Computed values

| formula | symmetry | theory | remark | mixing enthalpy with respect to P42/mnm Li₂O and P42/mnm Na₂O [meV per atom] |
|---|---|---|---|---|
| sodium lithium oxide (NaLiO) | Cmmm, #65 | MACE-MPA-0+D3(BJ) (machine-learned potential) | doubtful: the cell and its end members may not have kept one structure | 31.90 |
| ordered Na₀.₂₅Li₁.₇₅O | Imm2, #44 | r2SCAN | doubtful: the cell and its end members may not have kept one structure | 29.70 |